## a-InGaZnO4 (cooling rate 270 K/ps), O atom (bonded to 3 In and 1 Zn; 3.18 Å from the defect) at an O vacancy holding one H (charge +1; as H on metal; the missing O was bonded to 1 In, 1 Ga and 2 Zn; nearest metals Ga at 1.9 Å, Zn at 2.0 Å, In at 2.1 Å, Zn at 2.6 Å and Ga at 3.5 Å)
LAK on r2SCAN geometries results
remark: such values missed their lab check; a learned potential made the glass
electric quadrupole coupling constant C_Q of the O-17 nucleus: 2.30 MHz